Computed values

When AgGa6 [P4/mmm] is calculated with r²SCAN, the Ag 4d projected DOS at the Fermi level (states/eV per Ag atom) is 0.069, the Ga 4s projected DOS at the Fermi level (states/eV per Ga atom) is 0.097 and the Ga 4p projected DOS at the Fermi level (states/eV per Ga atom) is 0.26.